Q: What does r²SCAN+U+rVV10 give for K2AgFeCl6 (P21/c)?
A: The cell volume per atom is 24 Å^3/atom.

Task: estimate the r²SCAN result for CeCd(AsO4)2 (I-4m2).
Answer: hole effective mass in the ab plane 3.6 m_0 and hole effective mass along c 4.1 m_0

Task: estimate the r²SCAN+rVV10 shifted to the HSE06 gap result for PbMg3Br8 (R-3m).
Answer: E_onset (direct absorption, α = 1/μm) 4.64 eV, theoretical absorption onset relative to the band gap 0.41 eV, E_onset (direct absorption, α = 10/μm) 4.84 eV, 589 nm absorption coefficient due to k-conserving transitions 0.00 per μm and photovoltaic efficiency limit of a 0.5 μm film from direct optical transitions 0.0 %

Task: estimate the HSE06 result for La4Ce3NdN8 (R-3m) (remark: 4f levels left out).
Answer: theoretical VBM–CBM gap 0.0 eV

Q: What does r²SCAN give for K2(H2O2)(C2O4) (C2/c)?
A: The cell volume per atom is 12 Å^3/atom.

Task: estimate the r²SCAN result for KBeAs (P-6m2).
Answer: electron DOS effective mass 1.4 m_0, conduction band effective density of states Nc at room temperature 4e+19 cm^-3, energy separation between the two lowest conduction bands 2.24 eV, valence-band hole effective mass 0.53 m_0, hole DOS mass mdh 1.7 m_0 and valence-band effective DOS at room temperature 5.6e+19 cm^-3

Q: What does r²SCAN give for Sc3PdPt2In3 (P-62m)?
A: The plasma frequency is 3.79 eV, the Fermi-surface rms average of vF is 4.03 ×10⁵ m/s, the resistivity–mean free path product (ρλ) is 15.4 ×10⁻¹⁶ Ω m², the ωp,min is 2.94 eV, the largest intraband plasma frequency is 5.07 eV and the resistivity–mean free path product along the best axis is 8.69 ×10⁻¹⁶ Ω m².

Q: What does r²SCAN give for Ca6Pb2N (Fm-3m)?
A: The color coordinate L* is 75, the CIE 1976 a* coordinate is -3, the b* coordinate in CIELAB colour space is 5 and the CIELAB chroma C* is 6.

Task: estimate the r²SCAN+rVV10 result for Sr3ScBi3 (C2/m).
Answer: energy above the ground-state hull 66 meV per atom, atomization energy per atom 3.50 eV atom⁻¹, crystallographic density Dx 5.73 g cm⁻³ and E_form (SOC) -0.957 eV atom⁻¹

Task: estimate the r²SCAN result for BaSr2(PO4)2 (R-3m).
Answer: compression modulus 91 GPa

Task: estimate the r²SCAN result for NaCaRh4Ge4 (P4/mmm).
Answer: absorptive part ε2 of the interband dielectric function averaged from 800 to 2500 nm 19

Task: estimate the r²SCAN result for Hf2VZn (P4/mmm).
Answer: plasma frequency 2.01 eV, Fermi-surface rms average of vF 2.94 ×10⁵ m/s, resistivity–mean free path product (ρλ) 39.8 ×10⁻¹⁶ Ω m², ωp,min 1.77 eV, largest intraband plasma frequency 2.12 eV and resistivity–mean free path product along the best axis 37.8 ×10⁻¹⁶ Ω m²

Task: estimate the r²SCAN+U result for Ca3PuTi4O12 (Pm).
Answer: shortest Ti–O bond length 1.94 Å, shortest Ca–O bond length 2.34 Å and shortest Pu–O bond length 2.37 Å

Q: What does r²SCAN+U give for RaCoO2Br (Cmcm)?
A: The ΔE to next VB (same spin) is 0.45 eV.

Task: estimate the r²SCAN result for ZnMnTe2 (R3m).
Answer: mean Mn spin moment together with the spin it induces in its surroundings 4.87 Bohr magnetons

Q: What does r²SCAN give for Bi2ZnS4 (C2/m)?
A: The CBM effective mass is 0.36 m_0.

Q: What does r²SCAN+rVV10 give for FrPu2Cl6 (C2/m)?
A: The electron DOS effective mass is 8.8 m_0, the conduction band effective density of states Nc at room temperature is 6.6e+20 cm^-3, the E(next same-spin CB) − E(lowest CB) is 0.02 eV, the energy of the opposite-spin conduction band minimum above the CBM is 1.29 eV, the hole DOS mass mdh is 15 m_0 and the valence-band effective DOS at room temperature is 1.4e+21 cm^-3.

Task: estimate the r²SCAN result for Sr3Pt2Au (Cmmm).
Answer: per-atom electron population of the occupied Pt(5d) states 9.6, centre of gravity of the occupied Pt 5d states with respect to the Fermi energy -2.57 eV, per-atom electron population of the occupied Au(5d) states 9.9 and centre of gravity of the occupied Au 5d states with respect to the Fermi energy -4.76 eV

Q: What does r²SCAN give for Zr2Au (C2/m)?
A: The optical absorption per unit volume of a small spherical particle in water between 400 and 700 nm is 14 μm²/μm³ and the optical absorption per unit volume of a small spherical particle in water between 700 and 1350 nm is 4.5 μm²/μm³.

Q: What does r²SCAN give for ZrIn (P4/mmm)?
A: The average Zr Bader charge is 0.87 e and the average In Bader charge is -0.87 e.

Q: What does r²SCAN+U give for Na4AgCu3F12 (Im-3)?
A: The orbital-resolved DOS at EF for Ag 4d (eV⁻¹ per Ag atom) is 0.43, the orbital-resolved DOS at EF for Cu 3d (eV⁻¹ per Cu atom) is 1.52 and the orbital-resolved DOS at EF for F 2p (eV⁻¹ per F atom) is 0.75.

Task: estimate the r²SCAN result for PtZnSb (F-43m).
Answer: reflectance trough wavelength 560 nm and reflectance at the dip 40 %

Q: What does r²SCAN give for LaPd5As2 (Immm)?
A: The elastic constant C11 is 172 GPa, the elastic constant C12 is 87.2 GPa, the elastic constant C13 is 99.8 GPa, the elastic constant C22 is 242 GPa, the elastic constant C23 is 119 GPa and the elastic constant C33 is 188 GPa.

Q: What does r²SCAN+U give for Cu3GeF8 (C222)?
A: The per-atom electron population of the occupied Cu(3d) states is 9.7, the centre of gravity of the occupied Cu 3d states with respect to the Fermi energy is -2.28 eV, the per-atom electron population of the occupied Ge(4s) states is 0.5, the centre of gravity of the occupied Ge 4s states with respect to the Fermi energy is -10.94 eV, the per-atom electron population of the occupied Ge(4p) states is 0.7 and the centre of gravity of the occupied Ge 4p states with respect to the Fermi energy is -8.31 eV.